formula & space group & case & functional & remark & result \\
\hline
Pt-In compound Pt$_{2}$In$_{3}$ & P-3m1, no. 164 & r2SCAN structure & r²SCAN + SOC & - & v$_{F}$ (Fermi-surface average) 10.6 ×10⁵ m/s \\
non-crystalline In-Zn oxide of metal composition In:Zn = 1:1 & - & Zn atom (bonded to 4 O; 3.68 Å from the defect) at an O vacancy holding one H (charge -1; as H on metal; the missing O was bonded to 1 In and 3 Zn; nearest metals Zn at 1.8 Å, Zn at 2.1 Å, In at 2.2 Å, Zn at 2.4 Å and Zn at 3.3 Å) & HSE06 on r²SCAN geometries & such values missed their lab check; a learned potential made the glass; it may ionize in a larger cell; metals trap two of the electrons, and in HSE06 such forms are almost never as stable as charge +1 & zinc-67 quadrupolar coupling C_Q -14.9 MHz \\
thermal ALD of Ru on Ru(0001) from Ru(cod)(CO)3, then CH3OH & - & doses: 10 Pa for 2 s then 100 Pa for 10 s, with 5 s purges, cod: 1,5-cyclooctadiene & a mean-field microkinetic model on optB88-vdW//rev-vdW-DF2 (worse than guessing on published processes) & this model missed its lab check; the model has no sink for the precursor's carbon, so any that stays limits growth; no growth of Ru, with solid C favoured; that may be false, as this functional puts deposition too far uphill & net areal density of Ru atoms added per cycle at 100 °C 0.00 atoms/nm²; net areal density of Ru atoms added per cycle at 200 °C 0.00 atoms/nm²; net areal density of Ru atoms added per cycle at 300 °C 0.00 atoms/nm²; net areal density of Ru atoms added per cycle at 400 °C 0.00 atoms/nm² \\
slab model of the orthorhombic Pca21 HfO$_{2}$ (111) surface (free-standing, 5 cation layers) & - & polar axis c, with 1 HCl taken up on each face per 45 Å² cell & r²SCAN+rVV10 & not checked against measurements; includes the effect of the field from its faces' net charge & surface excess energy per unit area relative to the parent crystal and gaseous HCl at 0 K, averaged over both sides 1.038 J/m2; relative energy ΔE taking the bulk m-phase (P21/c) and isolated HCl at 0 K as zero 335.9 meV per cation; [E(slab + n HCl) − E(bare slab) − n E(HCl)]/n -2.032 eV \\
ZrO$_{2}$:Si (polar orthorhombic, Pca2_1) with Si on 6.25% of cation sites and 1.56% of O sites vacant, the vacancies uncompensated & - & stress-free, one quasi-random Zr30Si2O63 cell, lowest unconstrained path found for polarization reversal in 32 formula units & r²SCAN & not checked against measurements; the saddle is unconfirmed; a path that begins at a vacancy wasn't tried & energy barrier for polarization reversal 87.5 meV per formula unit \\
gaseous HfCl4(CO)⁻ & - & doublet, anion of: carbonyltetrachlorohafnium & ωB97X-D3(BJ) & - & widest angle at hafnium between two Hf–Cl bonds 160 degrees \\
diamond (C) & - & Zn$_{\mathrm{C}}$ center, charge -2, no free-carrier scattering, 1e20 defects/cm³ & HSE06 (partly with r²SCAN force constants) + T-matrix and Boltzmann transport & the same calculation in r2SCAN missed its lab check on dopants that give free carriers; from a small supercell, whose images affect the defect strongly & mean defect-induced phonon scattering rate at 4 THz 1.5 ns⁻¹; mean defect-induced phonon scattering rate at 6 THz 23 ns⁻¹; mean defect-induced phonon scattering rate at 8 THz 720 ns⁻¹; mean defect-induced phonon scattering rate at 12 THz 76 ns⁻¹; mean defect-induced phonon scattering rate at 16 THz 110 ns⁻¹; mean defect-induced phonon scattering rate at 24 THz 110 ns⁻¹ \\
wurtzite ZnO & - & averaged over directions & HSE06 (partly with r²SCAN force constants) + Boltzmann transport (3- and 4-phonon and isotope scattering) & not checked against measurements & LTC at 300 K with a 20 nm boundary MFP 11.0 W m-1 K-1; LTC at 300 K with a 100 nm boundary MFP 22.6 W m-1 K-1; LTC at 300 K with a 1000 nm boundary MFP 39.4 W m-1 K-1 \\
low quartz (SiO$_{2}$) & - & Ag$_{\mathrm{Si}}$ center, charge -2, spin 1/2, about C2 symmetry, nucleus: Si with 4 O at 1.56 to 1.65 Å, 3.16 Å from the atom with the most spin, mean of 2 alike & r²SCAN on HSE06 geometries & the isotropic part lacks core polarization & Fermi-contact hyperfine coupling a for silicon-29 4.06 MHz; silicon-29 dipolar hyperfine coupling constant (A∥ − A$_{iso}$)/2 -1.06 MHz \\
gaseous Sn(OH)(Me-amd) & - & name: (N,N'-dimethylacetamidinato)(hydroxo)tin & ωB97M-V//ωB97X-D3(BJ) & - & N 2p component of the MO emptied upon vertical ionization 86 %; H 1s component of the MO emptied upon vertical ionization 10 %; root-mean-square radius of the orbital emptied on vertical ionisation 1.8 Å \\
an adlayer of EtCp on Ni-terminated δ-Ni2Si(100) (axes b < a < c) & - & 1.05 nm² cell & RPBE//rev-vdW-DF2 & not checked against measurements & mean reaction energy per adsorbate for forming the adlayer from CH$_{4}$(g) and H$_{2}$(g), at 1.0 nm⁻² 7.61 eV; mean reaction energy per adsorbate for forming the adlayer from CH$_{4}$(g) and H$_{2}$(g), at 1.9 nm⁻² 7.82 eV; mean reaction energy per adsorbate for forming the adlayer from CH$_{4}$(g) and H$_{2}$(g), at 2.9 nm⁻² 8.38 eV; mean reaction energy per adsorbate for forming the adlayer from CH$_{4}$(g) and H$_{2}$(g), at 3.8 nm⁻² 8.70 eV; mean reaction energy per adsorbate for forming the adlayer from CH$_{4}$(g) and H$_{2}$(g), at 4.8 nm⁻² 9.19 eV \\
gas-phase reaction Al(NMe2)(OH)2 → Al(OH)2 + NMe2 & - & - & a collision-limit estimate on ωB97M-V//PBE0-D3(BJ) & not checked against measurements & upper limit of log10 k∞ (k∞ in s⁻¹) at 200 °C -23.9; upper limit of log10 k∞ (k∞ in s⁻¹) at 300 °C -16.5; upper limit of log10 k∞ (k∞ in s⁻¹) at 400 °C -11.2 \\
gaseous OsF5 & - & name: osmium pentafluoride & binary-encounter-Bethe (BEB) theory on Hartree-Fock orbitals with an ωB97M-V threshold & not checked against measurements; Hartree-Fock's electronic state may differ from DFT's & peak electron-impact total ionization cross section (TICS) 8.18 Å²; electron energy E$_{max}$ at peak ionization cross section 126 eV \\
SiH$_{3}$(NiPr$_{2}$) → SiH$_{2}$(NiPr$_{2}$) + H (gas phase) & - & - & r²SCAN-D4//ωB97X-D3(BJ) & not checked against measurements & BDE(0 K) 3.56 eV \\
gas-phase electron–GaCl$_{2}$(OH) collision process yielding the GaCl(OH)⁺ fragment ion, a neutral Cl atom and 2 free electrons & - & - & PBE0-D3(BJ)//ωB97X-D3(BJ) & not checked against measurements & thermodynamic threshold energy at 0 K 12.13 eV \\
NHN(ads) → N$_{2}$(ads) + H(ads) on the Rh(111) surface & - & - & RPBE//rev-vdW-DF2 & not checked against measurements & reaction energy with each species adsorbed separately -1.24 eV \\